DFT results

tetragonal Ba3MnAsF5 (space group P4/nmm, tetragonal) by r²SCAN+U => net magnetic moment μ 0.00 μB per atom
rhombohedral CuFeCl6 (space group R3, rhombohedral) by r²SCAN+U+rVV10 => net magnetic moment μ 0.00 μB per atom
Cr3Si11O16Se9 (space group C2/m) by r²SCAN+rVV10 => net magnetic moment μ 0.00 μB per atom
rhombohedral NaAl(CN2)2 (space group R-3m, rhombohedral) by HSE06 => net magnetic moment μ 0.00 μB per atom
monoclinic KMo2Cl5F2 (space group C2, monoclinic) by r²SCAN => net magnetic moment μ 0.00 μB per atom
rhombohedral Pb3Nb4O13 (space group R3m, rhombohedral) by r²SCAN => net magnetic moment μ 0.00 μB per atom
orthorhombic ordered RbI0.8Br0.2 (space group Amm2, orthorhombic) by r²SCAN+rVV10 => net magnetic moment μ 0.00 μB per atom
monoclinic Y4Ag4O9 (space group Pm, monoclinic) by r²SCAN => net magnetic moment μ 0.00 μB per atom
PdPtI4 (space group C2/c) by r²SCAN+rVV10 => net magnetic moment μ 0.00 μB per atom
triclinic Co3(HPO4)(PO4)(OH)2 (space group P1, triclinic) by r²SCAN+U (remark: the magnetic order is undecided) => net magnetic moment μ 0.11 μB per atom
cubic FeF3 (ferric fluoride) (space group Pm-3m, cubic) by HSE06 => net magnetic moment μ 0.00 μB per atom
orthorhombic CoMnO2(OH)2 (space group Fdd2, orthorhombic) by r²SCAN+U => net magnetic moment μ 0.00 μB per atom
orthorhombic CsH4F5 (space group Fdd2, orthorhombic) by r²SCAN => net magnetic moment μ 0.00 μB per atom
trigonal Bi2B2O3Te3 (space group P321, trigonal) by r²SCAN+rVV10 => net magnetic moment μ 0.00 μB per atom
LiNiCrF6 (space group P42nm) by PBE => net magnetic moment μ 0.11 μB per atom
monoclinic CaAgCuO4 (space group C2/c, monoclinic) by r²SCAN => net magnetic moment μ 0.00 μB per atom